With DFT-r2SCAN, we obtain for As(O) in monoclinic HfO2 (3-fold O site, q = +1, relaxed to an off-site As_i–V_O-like geometry) an As–Hf distance for the 2nd nearest Hf atom among the neighbors of As and of its initial site of 2.56 Å, a spring constant for stretching between arsenic and the 2nd closest hafnium atom adjacent to it or to its initial position of 8.8 eV/Å², an As–O distance for the 3rd nearest O atom among the neighbors of As and of its initial site of 3.09 Å, a k_stretch(As–O) for the 3rd closest O to As among those adjacent to it or to its initial site of 1.7 eV/Å², a d(As–O) for the 4th closest O atom among the neighbours of As and of its initial site of 3.16 Å and an As–O stretching force constant for the 4th nearest O among the neighbors of As and of its initial site of 0.9 eV/Å².